Calculated properties

an extra F atom in amorphous Ir45Ta55, mean over cells, without zero-point energy
functional: RPBE on rescaled r2SCAN geometries
remark: not checked against measurements; the search's rougher settings may have chosen the wrong site or path; an unconverged hop may be higher; for H in metallic glasses such barriers are mostly above the measured ones; a learned potential made the glass
overall activation barrier per atom for permeation from F₂ in the gas phase: -0.01 eV

added chlorine atom in amorphous Ru₈₀P₂₀, in one cell, at the highest saddle of the easiest endless path, with nearby atoms Ru 2.20, Ru 2.24, Ru 2.24, Ru 2.27, Ru 2.29, Ru 2.74 Å away, without zero-point energy
functional: PBEsol on rescaled r2SCAN geometries
remark: not checked against measurements; for H in metallic glasses such barriers are mostly above the measured ones; a learned potential made the glass
overall activation barrier per atom for permeation from Cl₂ in the gas phase: 3.97 eV

added helium atom in amorphous Ta₄N₅, in one cell, at the highest saddle of the easiest endless path, with nearby atoms N 1.88, N 1.88, N 1.90, Ta 1.98, Ta 2.44, Ta 2.48 Å away, without zero-point energy
functional: RPBE on rescaled r2SCAN geometries
remark: not checked against measurements; for H in metallic glasses such barriers are mostly above the measured ones; a learned potential made the glass
activation energy for permeation per atom, referenced to gaseous He: 3.57 eV
diffusion energy barrier: 2.78 eV

added sulfur atom in amorphous W₂N, mean over cells, without zero-point energy
functional: RPBE on rescaled r2SCAN geometries
remark: not checked against measurements; the glass itself settled at a saddle, which makes this unsure; a cell of the glass isn't fully settled; the settled glass's own saddles weren't calculated, which makes the barrier unsure; an unconverged hop may be higher; leaves out a cell with no converged saddle; for H in metallic glasses such barriers are mostly above the measured ones; a learned potential made the glass
per-atom permeation barrier with respect to gaseous triplet S₂: 2.34 eV

added fluorine atom in amorphous Cu₅₀Ta₅₀, in one cell, at the highest saddle of the easiest endless path, with nearby atoms Cu 2.05, Ta 2.06, Cu 2.38 Å away, without zero-point energy
functional: RPBE on rescaled r2SCAN geometries
remark: not checked against measurements; for H in metallic glasses such barriers are mostly above the measured ones; a learned potential made the glass
overall activation barrier per atom for permeation from F₂ in the gas phase: -0.77 eV
diffusion energy barrier: 0.93 eV

added boron atom in amorphous Ti₃₅Si₂₂N₄₃, in one cell, at the highest saddle of the easiest endless path, with nearby atoms Si 1.89, Si 2.00, Ti 2.08, Si 2.12 Å away, without zero-point energy
functional: RPBE on rescaled r2SCAN geometries
remark: not checked against measurements; for H in metallic glasses such barriers are mostly above the measured ones; a learned potential made the glass
E_perm per atom vs. α-rhombohedral B: 2.21 eV
diffusion energy barrier: 2.08 eV

an extra C atom in amorphous Ir45Ta55, in one cell, at the highest saddle of the easiest endless path, with nearby atoms Ir 1.99, Ta 2.07, Ta 2.22, Ta 2.24, Ta 2.45 Å away, without zero-point energy
functional: PBEsol on rescaled r2SCAN geometries
remark: not checked against measurements; for H in metallic glasses such barriers are mostly above the measured ones; a learned potential made the glass
apparent activation energy of permeation per atom, diamond reference: 0.99 eV
diffusion energy barrier: 1.85 eV

an extra Br atom in amorphous WSi2, in one cell, at the highest saddle of the easiest endless path, with nearby atoms Si 2.40, W 2.48, Si 2.50, Si 2.57, Si 2.72 Å away, without zero-point energy
functional: r2SCAN
remark: not checked against measurements; for H in metallic glasses such barriers are mostly above the measured ones; a learned potential made the glass
overall activation barrier per atom for permeation from Br₂ in the gas phase: 5.03 eV

added argon atom in amorphous TiSi, in one cell, at the highest saddle of the easiest endless path, with nearby atoms Ti 2.31, Ti 2.33, Ti 2.38, Ti 2.52, Ti 2.92 Å away, without zero-point energy
functional: r2SCAN
remark: not checked against measurements; for H in metallic glasses such barriers are mostly above the measured ones; a learned potential made the glass
activation energy for permeation per atom, referenced to gaseous Ar: 7.79 eV

added boron atom in amorphous TaN, in one cell, at the highest saddle of the easiest endless path, with nearby atoms N 2.02, N 2.09, Ta 2.14, Ta 2.20, Ta 2.21, Ta 2.36, Ta 2.43 Å away, without zero-point energy
functional: r2SCAN
remark: not checked against measurements; for H in metallic glasses such barriers are mostly above the measured ones; a learned potential made the glass
E_perm per atom vs. α-rhombohedral B: 2.41 eV

added oxygen atom in amorphous Ni₅₅W₄₅, mean over cells, without zero-point energy
functional: r2SCAN
remark: not checked against measurements; a cell of the glass isn't fully settled; the settled glass's own saddles weren't calculated, which makes the barrier unsure; for H in metallic glasses such barriers are mostly above the measured ones; a learned potential made the glass
per-atom permeation barrier with respect to gaseous triplet O₂: -0.45 eV

an extra C atom in amorphous WN, in one cell, at the highest saddle of the easiest endless path, with nearby atoms N 1.81, W 2.02, W 2.06, W 2.08, W 2.14, W 2.28 Å away, without zero-point energy
functional: RPBE on rescaled r2SCAN geometries
remark: not checked against measurements; an unconverged hop may be higher; for H in metallic glasses such barriers are mostly above the measured ones; a learned potential made the glass
apparent activation energy of permeation per atom, diamond reference: 3.31 eV

an extra B atom in amorphous Ru50Ta50, in one cell, at the highest saddle of the easiest endless path, with nearby atoms Ru 1.97, Ru 2.00, Ru 2.00, Ta 2.25, Ru 2.51 Å away, without zero-point energy
functional: PBEsol on rescaled r2SCAN geometries
remark: not checked against measurements; a learned potential made the glass
E_perm per atom vs. α-rhombohedral B: 0.87 eV
diffusion energy barrier: 2.25 eV

an extra He atom in amorphous MoN, mean over cells, without zero-point energy
functional: RPBE on rescaled r2SCAN geometries
remark: not checked against measurements; an unconverged hop may be higher; the chain of hops may not join up in DFT; a lower path may have been missed; for H in metallic glasses such barriers are mostly above the measured ones; a learned potential made the glass
activation energy for permeation per atom, referenced to gaseous He: 3.97 eV
diffusion energy barrier: 2.82 eV

added boron atom in amorphous TiSi, in one cell, at the highest saddle of the easiest endless path, with nearby atoms Si 1.97, Si 1.98, Ti 2.14, Ti 2.15, Ti 2.45 Å away, without zero-point energy
functional: r2SCAN
remark: not checked against measurements; for H in metallic glasses such barriers are mostly above the measured ones; a learned potential made the glass
E_perm per atom vs. α-rhombohedral B: 1.24 eV
diffusion energy barrier: 2.04 eV

added oxygen atom in amorphous TiB₂, mean over cells, without zero-point energy
functional: r2SCAN
remark: not checked against measurements; the glass itself settled at a saddle, which makes this unsure; an unconverged hop may be higher; a lower path may have been missed; for H in metallic glasses such barriers are mostly above the measured ones; a learned potential made the glass
per-atom permeation barrier with respect to gaseous triplet O₂: -0.26 eV